First-principles data

Crystal & System & Method & Remark & Result \\
\hline
hydroxylated wurtzite ZnO(10-10) with 3.0 on-top OH, 3.0 μ-OH and 3.0 H2O per square nanometre & C atom (in C6H18HfN3; bonded to 3 H and N; one of 6 alike) of the adsorbed product of the step O-H* + Hf(NMe2)4 → O-Hf(NMe2)3* + HNMe2, θ = 0.75 nm⁻² & HSE06 ΔSCF on r2SCAN+rVV10 geometries & its lab check passed, but had no case like this; the product may have lower forms & EB(C 1s) (adsorbate-free surface E_vac = 0, calibrated to one experimental line) 289.99 eV \\
fluorinated bixbyite Y2O3(111), with 3.1 bridging F per nm² & C atom (in C5H7O2; bonded to O and 2 C; one of 2 alike) of reacted acetylacetone (enol) (split into C5H7O2 (on Y) and H (on O)), coverage 0.52 per nm² & r2SCAN ΔSCF on r2SCAN+rVV10 geometries & its lab check passed, but had no case like this; other products may be lower; less sure, as electrons probably drifted into a level that the hole pulls down & EB(C 1s) (adsorbate-free surface E_vac = 0, calibrated to one experimental line) 291.83 eV \\
α-cristobalite SiO2(101) with 4.9 Q³ silanols/nm² & C atom (in C12H14O3Y; bonded to 3 H and C; one of 2 alike) of the adsorbed product of the step O-Y(MeCp)2* + O3 → O-Y(MeCp)(MeCpO3)* (earlier: Y(MeCp)3 binds at O-H and loses MeCp as MeCpH), θ = 0.61 nm⁻² & HSE06 ΔSCF on r2SCAN+rVV10 geometries & its lab check passed, but had no case like this; the product may have lower forms & EB(C 1s) (adsorbate-free surface E_vac = 0, calibrated to one experimental line) 290.14 eV \\
(0001)-oriented α-Al2O3 with its surface hydroxylated to 15.3 bridging OH per nm² & C atom (in C5O5W; bonded to O and W; C-O 1.15 Å, C-W 2.04 Å; one of 4 alike) of the adsorbed product of the step W(CO)6 → W(CO)5* + CO, θ = 0.73 nm⁻² & r2SCAN ΔSCF on r2SCAN+rVV10 geometries & its lab check passed, but had no case like this; the product may have lower forms & EB(C 1s) (adsorbate-free surface E_vac = 0, calibrated to one experimental line) 291.21 eV \\
bare GaAs(110) surface & C atom (bonded to H, 2 C and Co; one of 5 alike) of intact adsorbed CoCp(CO)2, θ = 0.74 nm⁻² & r2SCAN ΔSCF on r2SCAN+rVV10 geometries & its lab check passed, but had no case like this; less sure, as electrons probably drifted into a level that the hole pulls down & EB(C 1s) (adsorbate-free surface E_vac = 0, calibrated to one experimental line) 290.62 eV \\
hydroxyl-covered monoclinic HfO2(-111) with OH densities of 2.3 nm⁻² (terminal) and 2.3 nm⁻² (bridging) & C atom (bonded to 2 C and 2 Co) of intact adsorbed dicobalt hexacarbonyl tert-butylacetylene, θ = 0.76 nm⁻² & r2SCAN ΔSCF on r2SCAN+rVV10 geometries & its lab check passed, but had no case like this; less sure, as electrons probably drifted into a level that the hole pulls down & EB(C 1s) (adsorbate-free surface E_vac = 0, calibrated to one experimental line) 290.17 eV \\
pristine Cu(111) & C atom (in C2H5; bonded to 2 H and C, and to 3 Cu of the surface) of the adsorbed product of the step ZnEt* → Zn* + Et* (earlier: ZnEt2 dissociates at its bond to Et), θ = 1.14 nm⁻² & RPBE ΔSCF on r2SCAN+rVV10 geometries & its lab check passed, but had no case like this; the product may have lower forms & EB(C 1s) (EF = 0, calibrated to one experimental line) 283.78 eV \\
pristine Ru(0001) & C atom (bonded to H and 2 C) of intact adsorbed Pt(MeCp)Me3, θ = 0.99 nm⁻² & RPBE ΔSCF on r2SCAN+rVV10 geometries & its lab check passed, but had no case like this; partly dissociated, with a bond stretched by over 18%; at best metastable, as a reacted form is lower & EB(C 1s) (EF = 0, calibrated to one experimental line) 283.55 eV \\